First-principles data

quartz (silicon(IV) oxide) (P3₂21, No. 154), C(Si)–Kᵢ, charge 0, spin 1/2, about C1 symmetry, nucleus: Si with 4 O at 1.60 to 1.62 Å, 2.86 Å from the atom with the most spin; DFT-HSE06 (remark: the isotropic part lacks core polarization); principal ²⁹Si hyperfine value (smallest in size) -37.3 MHz; principal ²⁹Si hyperfine value (middle in size) -37.5 MHz; principal ²⁹Si hyperfine value (largest in size) -47.1 MHz
diamond cubic Si (Fd-3m), interstitial Ca, charge 0, spin 1, about C3v symmetry, nucleus: Si with 4 Si at 2.35 to 2.36 Å, 5.99 Å from the atom with the most spin, mean of 3 alike; DFT-HSE06 (remark: probably depends on the cell's size; rough, as it's sensitive to the k-mesh; the isotropic part lacks core polarization); principal ²⁹Si hyperfine value (smallest in size) -12.5 MHz; principal ²⁹Si hyperfine value (middle in size) -12.6 MHz; principal ²⁹Si hyperfine value (largest in size) -12.9 MHz
β-trisilicon tetranitride, C(Si)–Ge(Si), charge -1, spin 1/2, about C1 symmetry, nucleus: Si with 4 N at 1.72 to 1.74 Å, 2.49 Å from the atom with the most spin; DFT-HSE06 (remark: the isotropic part lacks core polarization); principal ²⁹Si hyperfine value (smallest in size) -56.6 MHz; principal ²⁹Si hyperfine value (middle in size) -57.0 MHz; principal ²⁹Si hyperfine value (largest in size) -67.0 MHz
4H-SiC (P63mc), Be on Si's site next to interstitial H, 4H polytype, charge 0, spin 1/2, on the quasi-cubic site of Si, about C1 symmetry, nucleus: Si with 4 C at 1.87 to 1.92 Å, 1.87 Å from the atom with the most spin; DFT-HSE06 (remark: the isotropic part lacks core polarization); principal ²⁹Si hyperfine value (smallest in size) 21.1 MHz; principal ²⁹Si hyperfine value (middle in size) 25.3 MHz; principal ²⁹Si hyperfine value (largest in size) 26.6 MHz
zircon-type hafnium(IV) silicate, point defect Mn(Hf), charge +1, spin 2, about Cs symmetry, nucleus: Si with 4 O at 1.57 to 1.66 Å, 3.52 Å from the atom with the most spin; DFT-HSE06 (remark: the ground state is unsure; the isotropic part lacks core polarization); principal ²⁹Si hyperfine value (smallest in size) 6.86 MHz; principal ²⁹Si hyperfine value (middle in size) 7.41 MHz; principal ²⁹Si hyperfine value (largest in size) 7.79 MHz
zinc-blende SiGe, point defect Znᵢ, an ordered alloy, charge +1, spin 1/2, about Td symmetry, nucleus: Si with 4 Ge at 2.41 to 2.47 Å and 1 Zn at 2.50 Å, 2.5 Å from the atom with the most spin, mean of 4 alike; DFT-HSE06 (remark: the isotropic part lacks core polarization); principal ²⁹Si hyperfine value (smallest in size) -53.8 MHz; principal ²⁹Si hyperfine value (middle in size) -57.1 MHz; principal ²⁹Si hyperfine value (largest in size) -57.1 MHz